Computed values

## surface reaction BHBr2_ads → BHBr_ads + Br_ads on single-crystal Mo(321)
harmonic transition-state theory on rev-vdW-DF2 results
remark: this method missed its lab check on barriers
log₁₀ of the forward rate constant k_f (s⁻¹) at 200 °C: 12.6
log₁₀ of the forward rate constant k_f (s⁻¹) at 300 °C: 12.6
log₁₀ of the forward rate constant k_f (s⁻¹) at 400 °C: 12.6
lg(k_rev/s⁻¹) at 300 °C, site-normalised, unit coverages: 2.3
log10 of the reactive sticking coefficient at 300 °C: 0.0

## decomposition of C2H5* to CH3CH* and H* on the Sc/Si-terminated (010) surface of ScSi indexed with c < a < b
harmonic transition-state theory on r²SCAN+rVV10//rev-vdW-DF2 results
remark: the same calculation in rev-vdW-DF2 missed its lab check on barriers
log₁₀ of the forward rate constant k_f (s⁻¹) at 200 °C: -3.8
log₁₀ of the forward rate constant k_f (s⁻¹) at 300 °C: -0.8
log₁₀ of the forward rate constant k_f (s⁻¹) at 400 °C: 1.3
lg(k_rev/s⁻¹) at 300 °C, site-normalised, unit coverages: 5.6